[LC-ωPBE-D3(BJ)/SMD//B3LYP-D4 with no outer waters and a literature proton hydration energy] the aqueous equilibrium [CrO3(OH)]⁻ ⇌ [CrO4]²⁻ + H⁺ (remark: the same calculation in ωB97M-V/SMD missed its lab check; the method's mean absolute error on like measurements is 4.1 log units): ionisation constant pKa at 25 °C = 12.9
[ωB97M-V/SMD//B3LYP-D4 with no outer waters and a literature proton hydration energy] dissociation of [VO2(C3H4O4)(H2O)3]⁺ into [VO(C3H2O4)(OH)(H2O)2], H2O and H⁺ in water, ligand, in any protonation state: malonate (remark: this method missed its lab check; the method's mean absolute error on like measurements is 4.1 log units): ionisation constant pKa at 25 °C = -7.0, standard reaction free energy ΔG° at 25 °C = -40.1 kJ mol⁻¹
[ωB97M-V/SMD//B3LYP-D4 with 12 explicit outer waters] H⁺ release in aqueous medium ([RuO4] + H2O ⇄ [RuO4(OH)]⁻ + H⁺) (remark: this method missed its lab check; the method's mean absolute error on like measurements is 1.6 log units; a relaxation didn't converge): ionisation constant pKa at 25 °C = 16.4, standard reaction free energy ΔG° at 25 °C = 93.4 kJ mol⁻¹
[ωB97M-V/SMD//B3LYP-D4 with no outer waters and a literature proton hydration energy] [Ir(OH)(H2O)5]2+ = [Ir(OH)2(H2O)4]+ + H+ (aqueous) (remark: this method missed its lab check; the method's mean absolute error on like measurements is 4.1 log units): ionisation constant pKa at 25 °C = 0.4, standard reaction free energy ΔG° at 25 °C = 2.3 kJ mol⁻¹
[ωB97M-V/SMD//B3LYP-D4 with 12 explicit outer waters plus a DLPNO-CCSD(T) correction found without them] the aqueous equilibrium [Zr(OH)3(H2O)3]⁺ ⇌ [Zr(OH)4(H2O)2] + H⁺ (remark: the same calculation in ωB97M-V/SMD missed its lab check; the method's mean absolute error on like measurements is 1.9 log units): ionisation constant pKa at 25 °C = 6.2
[ωB97M-V/SMD//B3LYP-D4 with no outer waters and a literature proton hydration energy] dissociation of aqueous [Ru(OH)4(H2O)2] into H⁺ and [Ru(OH)5(H2O)]⁻ (remark: this method missed its lab check; the method's mean absolute error on like measurements is 4.1 log units): ionisation constant pKa at 25 °C = 6.5, standard reaction free energy ΔG° at 25 °C = 37.0 kJ mol⁻¹
[PBE0-D3(BJ)/SMD//B3LYP-D4 with no outer waters and a literature proton hydration energy] loss of H⁺ from the monoanion C4H5O4⁻ to form the dianion C4H4O4²⁻ in water, ligand, in any protonation state: succinate (remark: the same calculation in ωB97M-V/SMD missed its lab check; the method's mean absolute error on like measurements is 3.8 log units): ionisation constant pKa at 25 °C = 10.3
[r2SCAN-D4/SMD//B3LYP-D4 with no outer waters and a literature proton hydration energy] the aqueous equilibrium [ZnF2(H2O)4] ⇌ [ZnF2(OH)(H2O)]⁻ + 2 H2O + H⁺ (remark: the same calculation in ωB97M-V/SMD missed its lab check; the method's mean absolute error on like measurements is 4.0 log units): ionisation constant pKa at 25 °C = 8.7
[ωB97M-V/SMD//B3LYP-D4 with 12 explicit outer waters plus a DLPNO-CCSD(T) correction found without them] the aqueous equilibrium [TiF3(OH)(H2O)2] ⇌ [TiF3(OH)2]⁻ + H2O + H⁺ (remark: the same calculation in ωB97M-V/SMD missed its lab check; the method's mean absolute error on like measurements is 1.9 log units): ionisation constant pKa at 25 °C = 5.6
[PBE0-D3(BJ)/SMD//B3LYP-D4 with 12 explicit outer waters] dissociation of [Pb(H2PO4)(H2O)4]⁺ into [Pb(HPO4)(H2O)3], H2O and H⁺ in water, ligand, in any protonation state: phosphate (remark: the same calculation in ωB97M-V/SMD missed its lab check; the method's mean absolute error on like measurements is 2.2 log units): ionisation constant pKa at 25 °C = 1.1
[ωB97M-V/SMD//B3LYP-D4 with no outer waters and a literature proton hydration energy] H2O uptake by the [Ge(OH)5]⁻ anion in aqueous solution yielding the [Ge(OH)6]²⁻ dianion and H⁺ (remark: this method missed its lab check; the method's mean absolute error on like measurements is 4.1 log units): ionisation constant pKa at 25 °C = 19.0, standard reaction free energy ΔG° at 25 °C = 108.3 kJ mol⁻¹
[ωB97M-V/C-PCM//B3LYP-D4 with no outer waters and a literature proton hydration energy] [Co(C6H5N3)(H2O)5]2+ = [Co(C6H4N3)(H2O)5]+ + H+ (aqueous), ligand, in any protonation state: benzotriazole (remark: the same calculation in ωB97M-V/SMD missed its lab check): ionisation constant pKa at 25 °C = 2.0
[PBE0-D3(BJ)/SMD//B3LYP-D4 with 12 explicit outer waters] ionic dissociation of C6H6O in liquid H2O yielding C6H5O⁻ + H⁺, ligand, in any protonation state: phenolate (remark: the method's mean absolute error on like measurements is 1.6 log units): ionisation constant pKa at 25 °C = 7.9
[ωB97M-V/SMD//B3LYP-D4 with no outer waters and a literature proton hydration energy] the aqueous equilibrium [Zn(C4H4O6)(H2O)5] ⇌ [Zn(C4H4O6)(OH)(H2O)3]⁻ + H2O + H⁺, ligand, in any protonation state: L-tartrate (remark: this method missed its lab check; the method's mean absolute error on like measurements is 4.1 log units): ionisation constant pKa at 25 °C = 10.2, standard reaction free energy ΔG° at 25 °C = 58.4 kJ mol⁻¹
[r2SCAN-D4/SMD//B3LYP-D4 with 12 explicit outer waters] dissociation of aqueous [PtCl(OH)3(H2O)2] into H⁺ and [PtCl(OH)4(H2O)]⁻ (remark: the same calculation in ωB97M-V/SMD missed its lab check; the method's mean absolute error on like measurements is 2.6 log units): ionisation constant pKa at 25 °C = 5.2
[ωB97M-V/C-PCM//B3LYP-D4 with no outer waters and a literature proton hydration energy] H⁺ dissociation from aqueous [NbOF(OH)3(H2O)]⁻ to form [NbOF(OH)4]²⁻ (remark: the same calculation in ωB97M-V/SMD missed its lab check): ionisation constant pKa at 25 °C = 16.0
[ωB97M-V/SMD//B3LYP-D4 with 12 explicit outer waters plus a DLPNO-CCSD(T) correction found without them] the aqueous equilibrium [MoO2(C6H5O2)(OH)(H2O)] ⇌ [MoO2(C6H4O2)(OH)(H2O)]⁻ + H⁺, ligand, in any protonation state: catecholate (remark: the same calculation in ωB97M-V/SMD missed its lab check; the method's mean absolute error on like measurements is 1.9 log units): ionisation constant pKa at 25 °C = 7.2
[LC-ωPBE-D3(BJ)/SMD//B3LYP-D4 with no outer waters and a literature proton hydration energy] [Ni(NH3)(H2O)5]2+ = [Ni(NH3)(OH)(H2O)4]+ + H+ (aqueous) (remark: the same calculation in ωB97M-V/SMD missed its lab check; the method's mean absolute error on like measurements is 4.1 log units): ionisation constant pKa at 25 °C = 13.7
[LC-ωPBE-D3(BJ)/SMD//B3LYP-D4 with no outer waters and a literature proton hydration energy] H⁺ dissociation from aqueous [MoO3(C2H4NO2)(H2O)]⁻ to form [MoO3(C2H4NO2)(OH)]²⁻, ligand, in any protonation state: glycinate (remark: the same calculation in ωB97M-V/SMD missed its lab check; the method's mean absolute error on like measurements is 4.1 log units): ionisation constant pKa at 25 °C = 13.8
[r2SCAN-D4/SMD//B3LYP-D4 with no outer waters and a literature proton hydration energy] the aqueous equilibrium [VOF3(HF)(H2O)] ⇌ [VOF4(H2O)]⁻ + H⁺ (remark: the same calculation in ωB97M-V/SMD missed its lab check; the method's mean absolute error on like measurements is 4.0 log units): ionisation constant pKa at 25 °C = -10.4
[DLPNO-CCSD(T)/CBS//B3LYP-D4 plus ωB97M-V/SMD solvation with no outer waters and a literature proton hydration energy] the aqueous equilibrium [SeO(OH)2] ⇌ [SeO2(OH)]⁻ + H⁺ (remark: the same calculation in ωB97M-V/SMD missed its lab check; the method's mean absolute error on like measurements is 4.4 log units): ionisation constant pKa at 25 °C = 5.2
[ωB97M-V/SMD//B3LYP-D4 with no outer waters and a literature proton hydration energy] [Ga(C2H4NO2)(H2O)4]2+ = [Ga(C2H4NO2)(OH)(H2O)3]+ + H+ (aqueous), ligand, in any protonation state: glycinate (remark: this method missed its lab check; the method's mean absolute error on like measurements is 4.1 log units): ionisation constant pKa at 25 °C = -3.0, standard reaction free energy ΔG° at 25 °C = -17.2 kJ mol⁻¹
[PBE0-D3(BJ)/SMD//B3LYP-D4 with no outer waters and a literature proton hydration energy] loss of H⁺ from [Ni(C2H4NO2)(H2O)4]⁺ to give [Ni(C2H4NO2)(OH)(H2O)3] in water, ligand, in any protonation state: glycinate (remark: the same calculation in ωB97M-V/SMD missed its lab check; the method's mean absolute error on like measurements is 4.1 log units): ionisation constant pKa at 25 °C = 15.2
[PBE0-D3(BJ)/SMD//B3LYP-D4 with 12 explicit outer waters] dissociation of aqueous [TiO(HPO4)(H2O)4] into H⁺ and [Ti(HPO4)(OH)3(H2O)2]⁻, ligand, in any protonation state: phosphate (remark: the same calculation in ωB97M-V/SMD missed its lab check; the method's mean absolute error on like measurements is 2.2 log units): ionisation constant pKa at 25 °C = 0.8
[ωB97M-V/SMD//B3LYP-D4 with 12 explicit outer waters] the aqueous equilibrium [Ag(NH3)(H2O)]⁺ ⇌ [Ag(NH3)(OH)] + H⁺ (remark: this method missed its lab check; the method's mean absolute error on like measurements is 1.6 log units): ionisation constant pKa at 25 °C = 7.8, standard reaction free energy ΔG° at 25 °C = 44.5 kJ mol⁻¹
[ωB97M-V/SMD//B3LYP-D4 with 12 explicit outer waters] [Ru(NH3)4(H2O)2]³⁺(aq) ⇌ [Ru(NH3)4(OH)(H2O)]²⁺(aq) + H⁺(aq) (remark: this method missed its lab check; the method's mean absolute error on like measurements is 1.6 log units): ionisation constant pKa at 25 °C = 3.1, standard reaction free energy ΔG° at 25 °C = 17.7 kJ mol⁻¹
[ωB97M-V/C-PCM//B3LYP-D4 with no outer waters and a literature proton hydration energy] the aqueous equilibrium [Cu(NH2OH)(H2O)5]²⁺ ⇌ [Cu(NH2OH)(OH)(H2O)3]⁺ + H2O + H⁺, ligand, in any protonation state: hydroxylamine (remark: the same calculation in ωB97M-V/SMD missed its lab check): ionisation constant pKa at 25 °C = 0.4
[ωB97M-V/SMD//B3LYP-D4 with no outer waters and a literature proton hydration energy] H2O uptake by the [Ge(C2H4NO2)(OH)4]⁻ anion in aqueous solution yielding the [Ge(C2H4NO2)(OH)5]²⁻ dianion and H⁺, ligand, in any protonation state: glycinate (remark: this method missed its lab check; the method's mean absolute error on like measurements is 4.1 log units): ionisation constant pKa at 25 °C = 18.0, standard reaction free energy ΔG° at 25 °C = 102.9 kJ mol⁻¹
[PBE0-D3(BJ)/SMD//B3LYP-D4 with no outer waters and a literature proton hydration energy] dissociation of [Co(C4H5O6)(H2O)4]⁺ into [Co(C4H4O6)(H2O)3], H2O and H⁺ in water, ligand, in any protonation state: L-tartrate (remark: the same calculation in ωB97M-V/SMD missed its lab check; the method's mean absolute error on like measurements is 4.1 log units): ionisation constant pKa at 25 °C = 0.9
[r2SCAN-D4/SMD//B3LYP-D4 with no outer waters and a literature proton hydration energy] loss of H⁺ from [Au(NH3)(H2O)]⁺ to give [Au(NH3)(OH)] in water (remark: the same calculation in ωB97M-V/SMD missed its lab check; the method's mean absolute error on like measurements is 4.0 log units): ionisation constant pKa at 25 °C = 3.2
[ωB97M-V/C-PCM//B3LYP-D4 with no outer waters and a literature proton hydration energy] [TiF(OH)(H2O)4]2+ = [TiOF(H2O)4]+ + H+ (aqueous) (remark: the same calculation in ωB97M-V/SMD missed its lab check): ionisation constant pKa at 25 °C = -12.9
[LC-ωPBE-D3(BJ)/SMD//B3LYP-D4 with no outer waters and a literature proton hydration energy] [In(H2PO4)(H2O)5]2+ = [In(HPO4)(H2O)5]+ + H+ (aqueous), ligand, in any protonation state: phosphate (remark: the same calculation in ωB97M-V/SMD missed its lab check; the method's mean absolute error on like measurements is 4.1 log units): ionisation constant pKa at 25 °C = 1.5